First-principles data

At the RPA@PBEsol//r2SCAN+rVV10 level, EtSH adsorbed on α-cristobalite SiO2(101) with 4.9 F per nm² (coverage 0.61 per nm², intact) (remark: not checked against measurements) shows an adsorption energy E_ads (negative = exothermic) of -0.25 eV.